When a Zn atom (bonded to 4 O; 3.32 Å from the defect) at an O vacancy holding one H (charge +1; as H on metal; the missing O was bonded to 1 Ga and 2 Zn; nearest metals Zn at 1.8 Å, Ga at 1.8 Å, Ga at 2.8 Å, Zn at 2.9 Å and Zn at 3.4 Å) in amorphous indium gallium zinc oxide with an atomic ratio of In:Ga:Zn = 1:3:6 is calculated with r2SCAN (remark: not checked against measurements; a learned potential made the glass; without the cell's charged background, about 0.2 eV higher per unit of positive charge; with the core hole its sign may differ), the initial-state Zn 1s binding-energy shift (relative to its element's mean in the defect-free film) is -0.22 eV and the initial-state Zn 1s binding-energy shift (relative to the same atom without the defect) is 0.02 eV.

We ran r2SCAN on a Zn atom (bonded to 3 O; to 4 O without the defect; 3.46 Å from the defect) at an O vacancy holding two H (charge +2; as one H on metal and a hydroxyl; the missing O was bonded to 2 In and 2 Zn; nearest metals In at 2.1 Å, In at 2.2 Å, Zn at 2.6 Å, Zn at 3.1 Å and Zn at 3.2 Å) in amorphous indium gallium zinc oxide with an atomic ratio of In:Ga:Zn = 2:1:3 (remark: not checked against measurements; a learned potential made the glass; without the cell's charged background, about 0.2 eV higher per unit of positive charge; with the core hole its sign may differ) and found that its initial-state Zn 1s binding-energy shift (relative to its element's mean in the defect-free film) is 0.95 eV and its initial-state Zn 1s binding-energy shift (relative to the same atom without the defect) is 0.09 eV.

When a Zn atom (bonded to 4 O; 3.69 Å from the defect) at an O vacancy holding one H (charge -1; as H on metal; the missing O was bonded to 2 In and 2 Zn; nearest metals Zn at 1.8 Å, Zn at 1.9 Å, In at 2.1 Å, In at 2.6 Å and Zn at 3.7 Å) in amorphous indium gallium zinc oxide with an atomic ratio of In:Ga:Zn = 3:1:1 is calculated with r2SCAN (remark: not checked against measurements; a learned potential made the glass; it may ionize in a larger cell; metals trap two of the electrons, and in HSE06 such forms are almost never as stable as charge +1; without the cell's charged background, about 0.2 eV higher per unit of positive charge; with the core hole its sign may differ), the initial-state Zn 1s binding-energy shift (relative to its element's mean in the defect-free film) is 0.16 eV and the initial-state Zn 1s binding-energy shift (relative to the same atom without the defect) is 0.16 eV.

When a Zn atom (bonded to 4 O; to 3 O without the defect; 2.59 Å from the defect) at interstitial H (charge +1; as a hydroxyl; nearest metals Ga at 2.4 Å, Ga at 2.4 Å, Zn at 2.5 Å, Zn at 2.6 Å and Zn at 2.9 Å) in amorphous Ga-Zn-O with Ga:Zn = 1:1 is calculated with r2SCAN (remark: not checked against measurements; a learned potential made the glass; without the cell's charged background, about 0.2 eV higher per unit of positive charge; with the core hole its sign may differ), the initial-state Zn 1s binding-energy shift (relative to its element's mean in the defect-free film) is 0.58 eV and the initial-state Zn 1s binding-energy shift (relative to the same atom without the defect) is -0.05 eV.

We ran r2SCAN on a Zn atom (bonded to 4 O; 2.61 Å from the defect) at an O vacancy (charge +2; the missing O was bonded to 2 In and 1 Zn; nearest metals In at 2.3 Å, Zn at 2.6 Å, Zn at 2.8 Å, In at 2.9 Å and Zn at 3.2 Å) in amorphous indium gallium zinc oxide with an atomic ratio of In:Ga:Zn = 2:1:2 (remark: not checked against measurements; a learned potential made the glass; without the cell's charged background, about 0.2 eV higher per unit of positive charge; with the core hole its sign may differ) and found that its initial-state Zn 1s binding-energy shift (relative to its element's mean in the defect-free film) is 0.28 eV and its initial-state Zn 1s binding-energy shift (relative to the same atom without the defect) is 0.01 eV.

We ran r2SCAN on a Zn atom (bonded to 4 O; 2.55 Å from the defect) at an O vacancy (charge +2; the missing O was bonded to 4 Zn; nearest metals Zn at 2.1 Å, Zn at 2.4 Å, Zn at 2.6 Å, Zn at 3.0 Å and Ga at 3.2 Å) in amorphous Ga-Zn-O with Ga:Zn = 1:5 (remark: not checked against measurements; a learned potential made the glass; includes a lasting rearrangement of the glass; without the cell's charged background, about 0.2 eV higher per unit of positive charge; with the core hole its sign may differ) and found that its initial-state Zn 1s binding-energy shift (relative to its element's mean in the defect-free film) is 0.27 eV and its initial-state Zn 1s binding-energy shift (relative to the same atom without the defect) is 0.80 eV.

When a Zn atom (bonded to 4 O; 3.72 Å from the defect) at an O vacancy (charge 0; the missing O was bonded to 1 Ga and 2 Zn; nearest metals Ga at 1.5 Å, Zn at 1.6 Å, Zn at 2.5 Å, Ga at 3.2 Å and Ga at 3.5 Å) in amorphous Ga-Zn-O with Ga:Zn = 5:1 is calculated with r2SCAN (remark: not checked against measurements; a learned potential made the glass; with the core hole its sign may differ), the initial-state Zn 1s binding-energy shift (relative to its element's mean in the defect-free film) is -0.30 eV and the initial-state Zn 1s binding-energy shift (relative to the same atom without the defect) is 0.19 eV.

When a Zn atom (neighbours O at 1.87, 1.98, 1.99 and 2.10 Å; nearest metal Ga at 2.77 Å) in amorphous Ga-Zn oxide (Ga:Zn = 2:1) (defect-free, quenched sample 7) is calculated with r2SCAN (remark: not checked against measurements; a learned potential made the glass), the initial-state Zn 1s binding-energy shift (relative to its element's mean in the defect-free film) is 0.43 eV.